Relaxed structures from a DFT study of interstitial Mg at the threading screw (c-type) dislocation in AlN (P63mc)

They can include metastable forms and reference structures, such as a clean host or a free molecule. Learned potentials proposed many of the starting structures, and made any amorphous part.

The defect in the dipole's cell (Al336MgN336, charge +2), relaxed in r2SCAN:
673
Lattice="17.0646 -18.8737 2.4891 20.2065 18.8737 -2.4891 0 0 9.9566" pbc="T T T"
N 26.646 11.686 -1.416
N 17.385 11.669 -1.327
N 15.862 14.315 -1.324
N 20.461 11.699 -1.205
N 23.553 11.703 -1.235
N 18.915 14.412 -1.109
N 22.012 14.41 -1.058
Al 14.229 9.884 -1.01
Al 26.671 9.893 -0.867
Al 15.796 7.221 -0.812
Al 17.354 9.878 -0.757
Al 15.809 12.525 -0.821
N 20.457 17.117 -0.821
Al 25.094 7.224 -0.725
Al 23.555 9.904 -0.683
Al 25.122 12.587 -0.676
Al 18.892 7.193 -0.633
Al 21.993 7.206 -0.602
Al 20.45 9.895 -0.647
Al 18.904 12.588 -0.625
Al 22.01 12.593 -0.576
Al 17.334 4.507 -0.539
Al 23.532 4.522 -0.48
Al 17.352 15.28 -0.533
Al 20.431 4.507 -0.44
Al 20.464 15.285 -0.405
Al 18.877 1.814 -0.206
Al 21.962 1.819 -0.179
N 31.287 1.773 -0.235
N 4.926 4.514 -0.117
Al 1.829 0.889 0.069
Al 4.915 0.888 0.078
Al 36.008 0.882 0.106
N 7.988 4.622 0.094
Al 14.11 -0.919 0.206
Al 23.488 -0.881 0.171
Al 7.95 0.93 0.245
Al 32.889 0.9 0.177
N 9.34 2.082 0.175
N 32.83 4.487 0.183
N 27.917 -2.093 0.337
Al 26.516 -0.946 0.429
N 9.602 7.213 0.409
Al 15.763 -3.577 0.503
Al 6.465 3.6 0.474
N 11.068 -4.502 0.6
Al 25.056 -3.607 0.579
N 11.162 4.511 0.592
N 11.156 9.896 0.56
N 29.768 -4.474 0.715
Al 11.065 1.5 0.678
N 29.723 4.462 0.69
Al 12.665 -3.527 0.828
Al 7.983 6.352 0.811
N 12.71 7.208 0.769
Al 26.589 -6.36 0.924
Al 29.662 -1.647 0.875
Al 31.339 3.512 0.879
Al 9.453 3.777 0.883
N 28.194 7.18 0.893
N 14.259 9.898 0.891
Al 28.034 -3.803 1.031
N 12.873 1.965 1.042
N 26.637 9.875 1.032
N 7.982 -4.484 1.052
N 31.5 -1.971 1.121
N 14.278 4.556 1.107
N 15.815 7.211 1.088
N 17.364 9.894 1.141
N 15.818 12.582 1.074
Al 11.134 -6.281 1.179
N 9.569 -1.732 1.216
N 26.622 4.491 1.174
Al 11.119 6.305 1.175
N 25.077 7.194 1.171
N 23.54 9.901 1.217
N 25.095 12.598 1.226
Al 9.577 -8.982 1.321
Al 29.739 -6.305 1.298
N 4.906 -4.471 1.34
Al 29.794 6.281 1.279
N 18.897 7.184 1.267
N 21.987 7.192 1.299
Al 12.672 8.995 1.331
N 20.449 9.9 1.254
N 18.908 12.611 1.275
N 22 12.608 1.323
N 28.155 1.785 1.422
N 17.338 4.476 1.36
N 23.528 4.488 1.421
N 17.362 15.32 1.365
Al 9.569 -3.612 1.506
N 6.438 -1.771 1.52
N 20.431 4.479 1.461
Al 28.227 8.987 1.472
Al 14.229 11.677 1.488
N 20.46 15.311 1.494
Al 8.021 -6.293 1.55
Al 31.368 -3.706 1.648
N 34.405 -1.729 1.588
N 15.759 1.749 1.594
N 25.021 1.792 1.643
Al 12.7 3.682 1.566
Al 14.233 6.343 1.586
Al 15.788 9.002 1.632
N 3.359 -1.764 1.655
N 18.864 1.773 1.694
N 21.958 1.78 1.721
Al 28.215 3.695 1.703
Al 26.654 6.328 1.67
Al 25.102 8.999 1.73
Al 26.657 11.657 1.666
Al 17.328 6.297 1.827
Al 18.895 8.987 1.81
Al 21.997 8.999 1.846
Al 17.354 11.675 1.754
Al 23.557 11.693 1.844
Al 15.812 14.344 1.75
Al 6.476 -3.604 1.91
Al 15.763 3.606 1.928
Al 20.435 6.299 1.933
Al 23.539 6.312 1.889
Al 20.452 11.691 1.872
N 17.295 -0.928 2.008
N 20.415 -0.918 2.014
N 1.812 0.931 1.968
N 4.913 0.934 1.982
N 35.962 0.942 1.996
Al 25.078 3.634 2.022
Al 18.904 14.384 1.968
Al 22.012 14.384 2.019
Al 3.367 -3.594 2.066
N 14.088 -0.977 2.127
N 23.516 -0.919 2.076
N 7.955 0.943 2.109
N 32.732 1.015 2.104
Al 18.868 3.605 2.098
Al 21.971 3.613 2.127
Al 7.894 -0.884 2.215
Al 32.798 -0.92 2.204
Al 10.68 -0.718 2.201
Al 14.124 0.947 2.2
N 18.883 -14.366 2.314
N 18.869 -3.607 2.279
N 21.983 -3.605 2.313
Al 4.906 -0.906 2.325
N 26.559 -0.913 2.283
Al 35.973 -0.9 2.345
Al 20.47 17.073 2.258
N 15.761 -14.363 2.393
N 15.749 -3.617 2.398
Al 1.814 -0.902 2.357
Al 29.185 0.664 2.403
Al 17.298 0.911 2.355
Al 20.4 0.914 2.403
Al 23.473 0.918 2.422
Al 26.426 0.901 2.405
N 10.981 0.999 2.439
N 6.481 3.626 2.38
N 17.324 -11.68 2.502
N 20.435 -11.671 2.48
N 18.879 -8.983 2.521
N 17.319 -6.296 2.499
N 20.431 -6.289 2.455
N 25.096 -3.612 2.485
N 23.529 -11.64 2.607
N 15.769 -8.999 2.629
N 21.985 -8.971 2.562
N 23.545 -6.295 2.564
N 29.577 -1.022 2.569
N 14.206 -11.678 2.68
N 14.208 -6.34 2.692
N 12.637 -3.683 2.733
Al 15.732 -1.767 2.739
Al 18.854 -1.779 2.688
Al 21.953 -1.781 2.725
Al 3.372 1.789 2.658
Al 34.423 1.795 2.732
N 9.557 3.7 2.741
N 8.028 6.332 2.71
Al 17.34 -15.283 2.85
Al 20.437 -15.288 2.841
N 25.102 -8.99 2.75
N 26.645 -6.319 2.824
Al 6.448 1.79 2.766
N 31.292 3.671 2.787
N 12.643 -8.995 2.882
Al 20.418 -4.476 2.937
N 28.172 -3.691 2.896
Al 25.027 -1.79 2.884
Al 14.245 -15.281 3.007
Al 18.888 -12.588 3.022
N 11.078 -11.687 2.987
Al 17.322 -4.476 2.979
Al 23.516 -4.486 3.04
Al 9.498 1.854 3.04
Al 4.92 4.491 2.959
Al 15.79 -12.584 3.119
Al 21.978 -12.582 3.077
Al 17.34 -9.89 3.141
Al 20.431 -9.882 3.11
Al 18.88 -7.18 3.08
Al 21.971 -7.176 3.117
N 11.085 -6.305 3.079
N 11.16 6.282 3.075
Al 23.515 -9.869 3.233
N 9.536 -8.994 3.219
Al 15.791 -7.2 3.196
N 29.781 -6.279 3.194
Al 14.24 -4.538 3.181
Al 28.114 -1.868 3.229
Al 7.983 4.527 3.226
Al 32.915 4.549 3.216
N 29.738 6.295 3.183
N 12.709 8.976 3.231
Al 14.236 -9.883 3.319
Al 25.063 -7.202 3.306
Al 12.725 -1.96 3.322
Al 12.681 -12.579 3.361
Al 26.582 -4.532 3.352
N 9.427 -3.724 3.376
Al 31.387 1.96 3.381
N 28.193 8.988 3.372
N 14.263 11.674 3.386
Al 26.633 -9.877 3.488
Al 12.681 -7.199 3.476
N 7.96 -6.33 3.451
N 31.343 -3.574 3.537
N 12.668 3.523 3.463
N 28.066 3.739 3.545
N 14.249 6.274 3.48
Al 9.567 7.194 3.48
N 15.809 8.978 3.53
Al 11.128 -9.892 3.62
Al 28.184 -7.193 3.61
N 26.604 6.341 3.566
N 25.08 9.003 3.629
Al 11.122 9.883 3.64
N 17.378 11.67 3.649
N 26.638 11.672 3.567
N 15.855 14.347 3.633
Al 11.102 -4.512 3.665
Al 11.075 4.499 3.691
N 17.347 6.27 3.726
N 18.91 8.975 3.708
N 21.997 8.99 3.746
N 23.551 11.705 3.744
Al 9.57 -7.205 3.837
Al 29.721 -4.511 3.803
N 6.434 -3.574 3.819
N 10.967 -1.372 3.8
N 15.782 3.563 3.818
Al 29.754 4.532 3.778
N 20.443 6.277 3.832
N 23.53 6.288 3.79
N 20.46 11.695 3.773
N 29.621 1.405 3.919
N 25.064 3.593 3.926
Al 12.662 7.189 3.86
N 18.92 14.4 3.87
N 22.016 14.409 3.92
N 3.347 -3.568 3.965
N 18.88 3.576 3.995
N 21.976 3.58 4.025
Al 28.217 7.215 3.964
Al 14.226 9.876 3.971
N 7.913 -0.865 4.063
N 32.86 -0.816 4.115
N 14.115 0.865 4.113
Al 26.662 9.886 4.115
Al 15.803 12.544 4.144
Al 7.972 -4.591 4.168
Al 9.292 -2.055 4.2
N 4.893 -0.872 4.224
N 35.982 -0.862 4.24
N 17.301 0.878 4.247
N 26.54 0.904 4.242
Al 14.191 4.486 4.16
Al 15.772 7.189 4.166
Al 17.343 9.873 4.218
N 20.481 17.108 4.157
N 1.81 -0.871 4.255
N 20.416 0.885 4.301
N 23.507 0.888 4.319
Al 12.436 1.76 4.266
Al 26.587 4.62 4.289
Al 18.88 7.189 4.344
Al 25.079 7.237 4.255
Al 20.445 9.893 4.332
Al 23.548 9.908 4.296
Al 25.121 12.589 4.302
Al 4.909 -4.498 4.419
Al 31.374 -1.886 4.376
Al 27.928 2.075 4.38
Al 17.304 4.495 4.436
Al 21.983 7.206 4.377
Al 18.903 12.58 4.353
Al 22.009 12.593 4.403
Al 17.358 15.262 4.448
Al 20.418 4.505 4.538
Al 23.518 4.521 4.5
N 15.802 -1.822 4.635
N 18.89 -1.807 4.587
N 22.002 -1.803 4.625
Al 34.42 -1.801 4.648
N 3.405 1.818 4.557
Al 15.694 1.803 4.613
N 34.509 1.857 4.614
Al 20.469 15.279 4.573
N 20.437 -15.255 4.741
N 17.324 -15.249 4.748
Al 3.363 -1.803 4.74
Al 6.443 -1.804 4.657
N 6.537 1.814 4.667
N 20.442 -4.492 4.838
N 25.13 -1.803 4.785
Al 18.844 1.811 4.765
Al 21.95 1.82 4.805
Al 25.028 1.841 4.777
N 14.208 -15.235 4.896
N 18.886 -12.569 4.922
N 17.332 -4.502 4.878
N 23.563 -4.494 4.943
N 9.721 1.859 4.898
N 4.954 4.506 4.861
N 15.771 -12.564 5.017
N 21.993 -12.564 4.977
N 17.335 -9.888 5.04
N 20.441 -9.876 5.011
N 18.887 -7.188 4.979
N 21.997 -7.18 5.017
Al 1.854 0.892 5.045
N 23.546 -9.869 5.132
N 15.791 -7.222 5.093
N 14.267 -4.614 5.076
N 28.292 -1.826 5.1
Al 17.338 -0.88 5.081
Al 20.429 -0.879 5.092
Al 4.957 0.885 5.067
Al 36.051 0.899 5.06
N 8.069 4.519 5.117
N 32.948 4.66 5.107
Al 17.339 -17.078 5.15
N 12.656 -12.531 5.247
N 14.215 -9.871 5.215
N 25.107 -7.198 5.202
N 26.667 -4.516 5.239
N 12.911 -2.075 5.157
Al 14.3 -0.923 5.232
Al 23.533 -0.874 5.161
Al 8.147 0.924 5.173
Al 33.052 0.932 5.212
N 31.645 2.133 5.229
Al 26.691 -0.907 5.319
Al 18.892 -14.385 5.392
N 26.669 -9.883 5.386
N 12.651 -7.206 5.378
Al 18.883 -3.575 5.358
Al 21.983 -3.577 5.391
N 9.615 7.2 5.378
Al 15.796 -14.38 5.478
N 11.093 -9.89 5.521
N 28.231 -7.199 5.507
Al 20.433 -6.273 5.535
Al 15.788 -3.592 5.464
Al 6.491 3.583 5.47
N 11.157 9.887 5.54
Al 17.347 -11.686 5.581
Al 20.436 -11.681 5.558
Al 18.889 -8.979 5.599
Al 21.98 -8.972 5.644
Al 17.341 -6.281 5.573
Al 23.533 -6.28 5.646
N 11.089 -4.505 5.564
Al 25.081 -3.583 5.581
N 11.184 4.505 5.584
Al 14.248 -11.663 5.749
Al 23.519 -11.667 5.695
Al 15.803 -8.995 5.708
N 9.539 -7.202 5.737
N 29.794 -4.51 5.692
Al 11.182 -1.498 5.654
Al 29.919 1.581 5.718
N 29.734 4.512 5.667
Al 25.08 -8.989 5.83
Al 14.27 -6.345 5.786
Al 9.588 3.529 5.806
Al 8.024 6.295 5.781
N 12.706 7.193 5.756
Al 26.632 -6.307 5.898
Al 12.798 -3.771 5.862
Al 28.181 -3.575 5.923
Al 31.48 3.873 5.878
N 28.187 7.209 5.866
N 14.26 9.882 5.869
Al 12.684 -8.99 5.96
N 9.375 -1.961 6.012
N 14.266 4.486 6.042
N 26.644 9.903 6.015
N 15.84 12.54 6.042
Al 11.134 -11.673 6.074
Al 11.132 -6.299 6.144
N 7.969 -4.551 6.072
N 15.808 7.189 6.061
N 17.368 9.875 6.116
N 31.414 -1.849 6.23
N 12.68 1.733 6.209
N 28.106 1.938 6.203
N 26.604 4.555 6.189
Al 11.116 6.284 6.165
N 18.899 7.179 6.244
N 25.073 7.217 6.154
N 20.451 9.898 6.233
N 23.541 9.911 6.196
N 25.106 12.612 6.202
Al 9.577 -8.986 6.296
Al 29.735 -6.302 6.281
N 4.906 -4.467 6.319
N 17.339 4.478 6.338
Al 29.78 6.324 6.262
N 21.989 7.192 6.278
Al 12.674 8.982 6.309
N 18.913 12.604 6.255
N 22.006 12.611 6.302
N 20.438 4.477 6.439
N 23.533 4.483 6.4
N 17.368 15.308 6.358
Al 9.547 -3.678 6.536
N 34.456 -1.775 6.545
N 15.81 1.777 6.516
Al 12.679 3.614 6.495
Al 14.227 6.297 6.539
Al 28.229 9.01 6.452
Al 14.238 11.661 6.456
N 20.468 15.31 6.472
Al 8.014 -6.336 6.553
Al 31.333 -3.671 6.578
N 3.379 -1.763 6.64
N 6.487 -1.743 6.553
Mg 29.651 -1.008 6.556
Al 28.177 3.697 6.648
Al 15.787 8.984 6.605
Al 26.679 11.696 6.645
N 18.887 1.775 6.665
N 21.99 1.777 6.703
N 25.108 1.77 6.669
Al 26.65 6.364 6.66
Al 25.105 9.02 6.711
Al 17.366 11.651 6.73
Al 15.845 14.278 6.731
Al 17.33 6.296 6.805
Al 18.899 8.981 6.787
Al 22.001 9.001 6.824
Al 23.566 11.702 6.822
Al 6.482 -3.599 6.889
N 1.859 0.929 6.944
Al 15.77 3.61 6.905
Al 20.438 6.298 6.91
Al 23.544 6.313 6.865
Al 20.459 11.69 6.851
Al 18.915 14.38 6.947
N 17.37 -17.044 7.044
Al 3.372 -3.593 7.048
N 17.342 -0.926 6.986
N 20.447 -0.917 6.992
N 4.965 0.935 6.961
N 36.069 0.935 6.96
Al 25.091 3.631 6.999
Al 22.023 14.387 6.998
N 14.296 -0.94 7.098
N 23.572 -0.918 7.055
N 33.133 0.906 7.051
N 8.168 0.982 7.093
Al 18.875 3.606 7.072
Al 21.98 3.61 7.106
Al 8.12 -0.942 7.163
N 26.792 -0.935 7.249
Al 32.91 -0.927 7.17
Al 11.573 0.711 7.189
Al 14.355 0.887 7.208
Al 20.48 17.074 7.234
N 18.902 -14.364 7.293
N 18.887 -3.606 7.258
N 22.001 -3.604 7.29
Al 1.835 -0.903 7.335
Al 4.945 -0.904 7.308
Al 36.004 -0.905 7.311
N 30.263 0.827 7.286
Al 17.339 0.914 7.329
Al 26.719 0.974 7.293
N 15.795 -14.348 7.377
N 20.441 -6.29 7.434
N 15.774 -3.618 7.37
N 11.264 -1.006 7.422
Al 20.426 0.915 7.379
Al 23.532 0.92 7.393
N 6.505 3.623 7.364
N 17.34 -11.671 7.481
N 20.449 -11.674 7.459
N 18.888 -8.982 7.499
N 21.997 -8.978 7.542
N 17.331 -6.295 7.474
N 23.555 -6.29 7.545
N 25.12 -3.599 7.474
N 23.556 -11.67 7.591
N 14.241 -11.624 7.648
N 15.784 -8.981 7.607
Al 3.409 1.789 7.634
N 25.109 -8.995 7.726
N 14.225 -6.324 7.686
N 12.694 -3.698 7.721
Al 18.884 -1.778 7.67
Al 21.986 -1.779 7.7
Al 6.524 1.772 7.701
Al 34.587 1.789 7.745
Al 31.7 1.929 7.694
N 9.617 3.684 7.71
N 31.375 3.737 7.739
N 8.043 6.342 7.672
Al 17.361 -15.281 7.83
Al 20.456 -15.289 7.819
N 26.662 -6.326 7.787
N 28.238 -3.642 7.834
Al 15.805 -1.783 7.761
Al 25.11 -1.759 7.823
N 12.649 -8.98 7.86
Al 20.432 -4.476 7.915
Al 4.933 4.484 7.941
Al 14.268 -15.253 7.963
Al 18.899 -12.586 8.001
N 11.091 -11.664 7.981
N 11.09 -6.278 8.045
Al 17.338 -4.48 7.954
Al 23.53 -4.477 8.022
Al 12.754 -1.853 8.026
Al 15.804 -12.568 8.091
Al 21.992 -12.591 8.058
Al 17.348 -9.884 8.12
Al 20.439 -9.884 8.089
Al 18.888 -7.18 8.058
Al 21.981 -7.179 8.094
N 11.165 6.305 8.066
Al 23.528 -9.887 8.209
N 9.539 -8.97 8.197
Al 15.805 -7.19 8.183
N 29.776 -6.302 8.186
Al 14.27 -4.52 8.208
Al 8.013 4.54 8.155
Al 32.958 4.551 8.25
N 29.738 6.269 8.161
N 12.712 8.99 8.208
Al 14.253 -9.852 8.299
Al 25.073 -7.204 8.275
Al 26.617 -4.536 8.27
Al 9.529 1.963 8.298
Al 12.738 -12.489 8.351
Al 12.685 -7.184 8.45
N 7.999 -6.27 8.448
N 9.58 -3.522 8.432
N 12.823 3.724 8.364
N 14.289 6.331 8.44
N 28.198 8.982 8.352
N 14.266 11.681 8.357
Al 26.634 -9.891 8.464
N 31.412 -3.722 8.46
Al 28.089 -1.95 8.482
Al 9.569 7.198 8.464
N 15.82 8.998 8.505
Al 11.13 -9.868 8.602
Al 28.182 -7.204 8.593
N 28.156 3.581 8.555
N 26.632 6.313 8.554
N 25.09 8.998 8.608
Al 11.122 9.881 8.619
Al 11.174 -4.494 8.663
Al 11.148 4.515 8.65
N 17.359 6.281 8.707
N 18.916 8.977 8.688
N 22.002 8.99 8.724
Al 9.587 -7.181 8.828
Al 29.756 -4.53 8.763
N 6.464 -3.558 8.78
N 11.285 1.367 8.785
N 15.814 3.577 8.815
Al 29.823 4.495 8.752
N 20.452 6.278 8.81
N 23.54 6.285 8.764
Al 12.679 7.206 8.826
N 3.363 -3.566 8.947
N 29.855 -1.274 8.937
N 25.08 3.587 8.896
Al 30.294 0.444 8.986
N 18.899 3.577 8.971
N 21.989 3.581 9.005
Al 28.232 7.206 8.953
Al 8.053 -4.479 9.126
N 8.13 -0.861 9.077
N 32.913 -0.849 9.061
N 14.339 0.866 9.055
Al 31.556 -2.06 9.243
Al 9.805 -1.755 9.228
N 1.825 -0.873 9.234
N 4.945 -0.871 9.201
N 35.992 -0.865 9.214
N 17.356 0.879 9.227
N 26.617 0.879 9.223
Al 12.957 2.056 9.187
Al 14.274 4.595 9.16
Al 26.627 4.576 9.246
N 20.432 0.883 9.277
N 23.513 0.878 9.287
Al 4.937 -4.484 9.395
N 3.37 1.819 9.532
Al 6.549 -1.796 9.573
N 18.859 -1.806 9.569
N 21.967 -1.809 9.598
Al 34.44 -1.796 9.641
N 6.454 1.83 9.596
N 34.428 1.823 9.648
Al 27.924 2.047 9.575
N 17.346 -15.251 9.731
N 20.454 -15.255 9.718
Al 3.394 -1.8 9.71
N 15.723 -1.808 9.662
N 25.051 -1.818 9.717
Al 15.803 1.81 9.655
Al 25.036 1.83 9.699
N 20.425 -4.493 9.815
N 14.234 -15.247 9.873
N 18.889 -12.566 9.9
N 17.306 -4.495 9.856
N 23.533 -4.505 9.92
N 12.541 -1.857 9.883
N 15.776 -12.557 9.992
N 21.997 -12.57 9.957
N 17.328 -9.878 10.019
N 20.436 -9.877 9.989
N 18.875 -7.184 9.959
N 21.984 -7.185 9.993
Al 17.394 -17.081 10.132
N 23.538 -9.878 10.105
N 15.766 -7.192 10.079
N 14.187 -4.515 10.098
Al 17.299 -0.878 10.07
Al 20.405 -0.88 10.07
N 14.214 -9.864 10.198
N 25.081 -7.228 10.173
N 26.591 -4.62 10.164
N 12.68 -12.531 10.252
N 12.636 -7.196 10.348
Al 18.866 -3.575 10.336
Al 15.813 -14.372 10.448
Al 18.906 -14.382 10.371
N 26.666 -9.882 10.366
Al 21.964 -3.58 10.369
Al 20.439 -11.682 10.537
N 11.091 -9.888 10.499
N 28.22 -7.198 10.496
Al 20.424 -6.274 10.512
Al 17.348 -11.679 10.559
Al 18.885 -8.976 10.578
Al 21.975 -8.976 10.619
Al 17.329 -6.273 10.556
Al 23.519 -6.29 10.619
Al 14.262 -11.654 10.741
Al 23.523 -11.672 10.665
Al 15.794 -8.976 10.689
N 9.543 -7.193 10.724
Al 25.068 -9.005 10.807
Al 14.228 -6.291 10.758
Al 12.681 -8.98 10.938
Al 11.134 -11.675 11.049
N 17.331 -17.054 12.033
